First-principles data

According to DFT (r2SCAN), Cd substituting for Fe (next to 8 Fe) in Fe3Si [Fm-3m] (1 in 24) has a density of states N(E) averaged over approximately E<sub>F</sub> ± 0.4 eV of 0.738 states/eV per atom, a spin polarization P close to the Fermi level of -45.38 % and a highest spin magnetic moment among all atomic sites of 2.737 μ_B. At the sX-LDA level, rock-salt TiC [Fm-3m] shows a density of states N(E) averaged over approximately E<sub>F</sub> ± 0.4 eV of 0.102 states/eV per atom. At the DFT (r2SCAN) level, the neutral V<sub>Pt</sub> defect in MgWPt<sub>2</sub> [P4/mmm, #123] (32-site supercell) shows a density of states N(E) averaged over approximately E<sub>F</sub> ± 0.4 eV of 0.453 states/eV per atom. According to DFT (LDA), the C<sub>N</sub> defect in ordered Hf<sub>0.5</sub>Zr<sub>0.5</sub>N [P-6m2, #187] (dopant: C, 25%) has a density of states N(E) averaged over approximately E<sub>F</sub> ± 0.4 eV of 0.264 states/eV per atom. At the WC level, the neutral V<sub>Ni</sub> defect (8-fold site) in LaNi<sub>3</sub>Cu [Imma, #74] (30-site supercell) shows a density of states N(E) averaged over approximately E<sub>F</sub> ± 0.4 eV of 0.885 states/eV per atom. According to hybrid DFT (HSE06), Ti3Se4 [P63/m] has a density of states N(E) averaged over approximately E<sub>F</sub> ± 0.4 eV of 0.360 states/eV per atom. At the hybrid DFT (HSE06) level, a neutral Cu vacancy in InCuGa2O4 [C2/m] (32-atom cell) shows a density of states N(E) averaged over approximately E<sub>F</sub> ± 0.4 eV of 0.092 states/eV per atom. At the rMS-RPBEl level, P substituting for S in Nb5S4 [I4/m] (1 in 12) shows a density of states N(E) averaged over approximately E<sub>F</sub> ± 0.4 eV of 0.477 states/eV per atom. According to DFT (r2SCAN), the neutral Pt<sub>In</sub> defect in Pt<sub>4</sub>InP [P4/mmm, #123] (24-site supercell) has a density of states N(E) averaged over approximately E<sub>F</sub> ± 0.4 eV of 0.402 states/eV per atom. According to AM05, FeB-type titanium monosilicide has a density of states N(E) averaged over approximately E<sub>F</sub> ± 0.4 eV of 0.410 states/eV per atom. At the DFT (r2SCAN) level, the neutral V<sub>Rh</sub> defect in Ti<sub>2</sub>RhC [R-3m, #166] (28-site supercell) shows a density of states N(E) averaged over approximately E<sub>F</sub> ± 0.4 eV of 0.625 states/eV per atom. At the r²SCAN+SOC level, Zr6RhAl2 [P-62m] shows a density of states N(E) averaged over approximately E<sub>F</sub> ± 0.4 eV of 0.960 states/eV per atom. At the DFT (r2SCAN) level, the neutral V<sub>Fe</sub> defect in Mn<sub>3</sub>FeSi<sub>4</sub> [R3, #146] (32-site supercell) shows a density of states N(E) averaged over approximately E<sub>F</sub> ± 0.4 eV of 0.429 states/eV per atom, a spin polarization P close to the Fermi level of -40.07 %, a net spin magnetization integrated over the cell of 26.86 μ_B and a highest spin magnetic moment among all atomic sites of 2.441 μ_B. At the DFT-PBEsol level, the neutral Ag<sub>In</sub> defect (site 1 of 2) in Au<sub>12</sub>AgIn<sub>3</sub> [Amm2, #38] (32-site supercell) shows a density of states N(E) averaged over approximately E<sub>F</sub> ± 0.4 eV of 0.303 states/eV per atom. According to TASK, Cr3Si-type V<sub>3</sub>Pt has a density of states N(E) averaged over approximately E<sub>F</sub> ± 0.4 eV of 1.062 states/eV per atom. At the r²SCAN+D3(BJ) level, TiBr2Cl [Ama2] shows a density of states N(E) averaged over approximately E<sub>F</sub> ± 0.4 eV of 0.641 states/eV per atom and a highest spin magnetic moment among all atomic sites of 0.133 μ_B. According to hybrid DFT (HSE06), the neutral V<sub>Nb</sub> defect in ordered Hf<sub>0.5</sub>Ti<sub>0.5</sub>NbO<sub>4</sub> [C2, #5] (36-site supercell) has a density of states N(E) averaged over approximately E<sub>F</sub> ± 0.4 eV of 0.086 states/eV per atom and a highest spin magnetic moment among all atomic sites of 0.176 μ_B. According to AM05+U, SrRhCoO<sub>6</sub> [P312, #149] has a density of states N(E) averaged over approximately E<sub>F</sub> ± 0.4 eV of 0.732 states/eV per atom, a spin polarization P close to the Fermi level of -3.40 % and a highest spin magnetic moment among all atomic sites of 0.569 μ_B. At the DFT-PBEsol level, ZnCu<sub>3</sub>S<sub>4</sub> [P-43m, #215] shows a density of states N(E) averaged over approximately E<sub>F</sub> ± 0.4 eV of 0.662 states/eV per atom and a max. Γ phonon freq. (computed cell) of 319.3 cm⁻¹. At the BEEF-vdW level, Pb substituting for Sb in CdSb2 [P-3m1] (1 in 18) shows a density of states N(E) averaged over approximately E<sub>F</sub> ± 0.4 eV of 0.439 states/eV per atom. At the SOGGA level, Pb substituting for Ge (site 1 of 5) in Ti4GaGe7 [C2] (1 in 28) shows a density of states N(E) averaged over approximately E<sub>F</sub> ± 0.4 eV of 0.307 states/eV per atom. At the DFT (r2SCAN) level, La<sub>5</sub>Ti<sub>2</sub>O<sub>12</sub> [C2/m, #12] shows a density of states N(E) averaged over approximately E<sub>F</sub> ± 0.4 eV of 0.758 states/eV per atom. At the DFT (r2SCAN) level, the Pb<sub>Sb</sub> defect (9-fold site) in CaCo<sub>6</sub>Sb<sub>4</sub> [P-6m2, #187] (substituted fraction x = 1/12) shows a density of states N(E) averaged over approximately E<sub>F</sub> ± 0.4 eV of 0.613 states/eV per atom and a spin polarization P close to the Fermi level of -24.32 %. According to DFT-PBEsol, the Ni<sub>Fe</sub> defect in MnFe<sub>2</sub>Co<sub>9</sub> [P4/mmm, #123] (dopant: Ni, 25%) (remark: doubtful) has a density of states N(E) averaged over approximately E<sub>F</sub> ± 0.4 eV of 1.190 states/eV per atom, a spin polarization P close to the Fermi level of -35.17 %, a net spin magnetization integrated over the cell of 33.28 μ_B and a highest spin magnetic moment among all atomic sites of 2.594 μ_B.